trigonal HgAs$_{2}$O$_{6}$ [P-31m, #162]
functional: r²SCAN
rigidity modulus: 45 GPa
modulus of elasticity: 122 GPa